Compound; Space group; System; Functional; Result
Ni2AgSn4; C2/m; -; LDA; density of states within about 0.4 eV of the Fermi level 0.383 states/eV per atom
tetragonal Rh4NiZnIn2 intermetallic; P4/mmm; Ag_Zn defect, on 1 of 4 sublattice sites; PBEsol; "density of states within about 0.4 eV of the Fermi level 0.774 states/eV per atom; spin polarisation near the Fermi level -33.40 %; net spin moment of the cell 7.708 μB; largest spin moment on one atom 0.902 μB"
W2NCl8; P-1; O substituting for N, 1 in 4; BEEF-vdW; density of states within about 0.4 eV of the Fermi level 0.630 states/eV per atom
orthorhombic Ta3WS6Se2; Imm2; -; OFR2; density of states within about 0.4 eV of the Fermi level 0.513 states/eV per atom
hexagonal niobium molybdenum aluminum carbide Nb2Mo2AlC3; P63/mmc; P_C defect (next to 3 Mo and 3 Nb), doped with 4.17% phosphorus; HSE06; density of states within about 0.4 eV of the Fermi level 0.367 states/eV per atom
CaMg5Y4; P4/mmm; neutral Y-on-Mg antisite (site 1 of 3), 40-atom cell; PBEsol; density of states within about 0.4 eV of the Fermi level 1.081 states/eV per atom
orthorhombic Au5Ag3In6Sn2 intermetallic; Pmm2; neutral Va_In defect (site 2 of 4), 32-atom host supercell; HSE06; density of states within about 0.4 eV of the Fermi level 0.300 states/eV per atom
Cu3Au-type TiPt3; -; Gd_Ti defect, on 1 of 8 sublattice sites; HSE06; "density of states within about 0.4 eV of the Fermi level 0.206 states/eV per atom; spin polarisation near the Fermi level 1.47 %; net spin moment of the cell 6.985 μB; largest spin moment on one atom 7.008 μB"